Calculated properties

Calculations on the initial uptake of (1-ethyl-1,4-cyclohexadiene)(ethylbenzene)ruthenium after the inhibitor 3-hexyne (100 Pa; a full layer wherever it stays) on bare TiN(100) against amorphous SiO₂ terminated by 4.1 OH per nm² (partial pressure of the precursor: 10 Pa) with transition-state theory on optB88-vdW//r²SCAN+rVV10 (no better than guessing on published processes) (remark: r2SCAN+rVV10 missed its lab check on sticking probabilities; first steps on ideal surfaces, not a film's selectivity; one patch of a glass that a learned potential made; the reference surface relaxed to a lower form; the slab has a lower form; this approach missed its lab check on selectivity; uptake on SiO2 is rough; uptake on TiN(100) may be too low) yield a log10 of the uptake rate on TiN(100) over that on SiO2 (150 °C) of -43.1.